Computed values

- Ba<sub>3</sub>ScTe<sub>5</sub> (P6<sub>3</sub>/mcm, No. 193), (0001) surface plane, terminated by Ba<sub>3</sub>Te<sub>3</sub> over ScTe<sub>2</sub> and, on the other side, terminated by ScTe<sub>2</sub> over Ba<sub>3</sub>Te<sub>3</sub>: r2SCAN+rVV10 mean surface energy γ 0.66 J/m², average of the principal surface stresses (mean of both faces, tension positive) 0.0 N/m
- TiFe (Pm-3m), (100) surface, ending in Ti over Fe and, on the other side, ending in Fe over Ti: r2SCAN meta-GGA mean surface energy γ 3.45 J/m², average of the principal surface stresses (mean of both faces, tension positive) 2.2 N/m
- Ga4As3N (P-43m), (110) surface, ending in Ga2AsN over Ga and, on the other side, ending in Ga over 2 As: r2SCAN meta-GGA mean surface energy γ 0.53 J/m², average of the principal surface stresses (mean of both faces, tension positive) 0.7 N/m
- TbPt2Sn (P63/mmc), (10-13) surface, ending in Sn over TbPt2 and, on the other side, ending in TbPt2 over Sn: r2SCAN meta-GGA mean surface energy γ 1.29 J/m², average of the principal surface stresses (mean of both faces, tension positive) 1.2 N/m